Simulation summary

BLYP gives the monoclinic GeSiTi₂(110) surface in P2/m (9.1 Å slab) a near-Fermi-level density of states (DOS, window half-width ≈ 0.2 eV) of 0.775 states/eV per atom.
PBEsol predicts that the (10-10) surface of FePd in P63/mmc (9.2 Å film) has a near-Fermi-level density of states (DOS, window half-width ≈ 0.2 eV) of 0.811 states/eV per atom, a spin polarisation in the vicinity of the Fermi level of -61.96 % and a maximum atom-resolved spin moment of 2.972 μB.
PBE gives the hexagonal As₃GaTi₂(112̄0) surface in P6̄m2 (5.4 Å slab) a near-Fermi-level density of states (DOS, window half-width ≈ 0.2 eV) of 0.497 states/eV per atom.
r²SCAN gives the rutile-type O₂W(110) surface (7.0 Å slab) a near-Fermi-level density of states (DOS, window half-width ≈ 0.2 eV) of 0.383 states/eV per atom.
revPBE predicts that a slab model of the (101̄0) surface of Ni (≈9 Å thick, Ni → Au substitution at the outermost Ni sites) has a near-Fermi-level density of states (DOS, window half-width ≈ 0.2 eV) of 1.586 states/eV per atom, a spin polarisation in the vicinity of the Fermi level of -80.22 % and a maximum atom-resolved spin moment of 0.695 μB.
r²SCAN gives the orthorhombic CSi₃(110) surface in Imm2 (6.5 Å slab) a near-Fermi-level density of states (DOS, window half-width ≈ 0.2 eV) of 0.244 states/eV per atom.
r2SCAN+rVV10 gives the tetragonal PdPtSi(100) surface in I4̄m2 (12.1 Å slab) a near-Fermi-level density of states (DOS, window half-width ≈ 0.2 eV) of 0.295 states/eV per atom.
r²SCAN predicts that the orthorhombic HfO₄W(010) surface in Cmmm (6.9 Å slab) has a near-Fermi-level density of states (DOS, window half-width ≈ 0.2 eV) of 0.638 states/eV per atom.
PBE predicts that the tetragonal BiO₂Y₂(100) surface in I4/mmm (7.8 Å slab) has a near-Fermi-level density of states (DOS, window half-width ≈ 0.2 eV) of 0.227 states/eV per atom.
PBEsol gives Si2CGe in R3m a near-Fermi-level density of states (DOS, window half-width ≈ 0.2 eV) of 0.138 states/eV per atom.
RPBE gives a slab model of the (100) surface of O₂Ti (≈9 Å thick, O → Se substitution at the outermost O sites) (remark: doubtful) a near-Fermi-level density of states (DOS, window half-width ≈ 0.2 eV) of 0.324 states/eV per atom.
PBE gives the monoclinic NbSi₆W₂(001) surface in C2/m (9.0 Å slab) a near-Fermi-level density of states (DOS, window half-width ≈ 0.2 eV) of 0.519 states/eV per atom.
PBE predicts that a slab model of the (100) surface of IrO₂ (≈9 Å thick, O → Se substitution at the outermost O sites) has a near-Fermi-level density of states (DOS, window half-width ≈ 0.2 eV) of 0.654 states/eV per atom.
PBE predicts that the orthorhombic CoPW(010) surface in Pnma (5.6 Å slab) has a near-Fermi-level density of states (DOS, window half-width ≈ 0.2 eV) of 0.927 states/eV per atom.
revPBE predicts that the orthorhombic Fe₂PdPt(110) surface in Pmmm (4.3 Å slab) has a near-Fermi-level density of states (DOS, window half-width ≈ 0.2 eV) of 0.889 states/eV per atom, a spin polarisation in the vicinity of the Fermi level of -57.69 % and a maximum atom-resolved spin moment of 3.005 μB.
r²SCAN predicts that monoclinic Hf₂N₄TiZr in C2/m has a near-Fermi-level density of states (DOS, window half-width ≈ 0.2 eV) of 0.361 states/eV per atom.
r²SCAN predicts that the tetragonal As₂Fe₂Sr(101) surface in I4/mmm (11.3 Å slab) (remark: doubtful) has a near-Fermi-level density of states (DOS, window half-width ≈ 0.2 eV) of 0.928 states/eV per atom.
optB86b-vdW gives the tetragonal GeSbZr(101) surface in P4/nmm (13.8 Å slab) a near-Fermi-level density of states (DOS, window half-width ≈ 0.2 eV) of 0.359 states/eV per atom.
PBE predicts that a (100) film of Al2Cu (about 13 Å thick, with Ir for the outermost Cu) has a near-Fermi-level density of states (DOS, window half-width ≈ 0.2 eV) of 0.390 states/eV per atom.
PBE gives the monoclinic AuCa₆Mg(100) surface in C2/m (11.8 Å slab) a near-Fermi-level density of states (DOS, window half-width ≈ 0.2 eV) of 1.022 states/eV per atom.
PBE gives the WC-type CMo(112̄0) surface (5.8 Å slab) a near-Fermi-level density of states (DOS, window half-width ≈ 0.2 eV) of 0.577 states/eV per atom.
r²SCAN predicts that the L12 MnPt₃(111) surface in Pm3̄m (6.7 Å slab) has a near-Fermi-level density of states (DOS, window half-width ≈ 0.2 eV) of 0.806 states/eV per atom, a spin polarisation in the vicinity of the Fermi level of -17.17 % and a maximum atom-resolved spin moment of 4.240 μB.
PBE gives a slab model of the (110) surface of CuZn (slab thickness of about 8 Å) a near-Fermi-level density of states (DOS, window half-width ≈ 0.2 eV) of 0.365 states/eV per atom.
BLYP gives orthorhombic N₂NbTa in Pmm2 a near-Fermi-level density of states (DOS, window half-width ≈ 0.2 eV) of 0.089 states/eV per atom.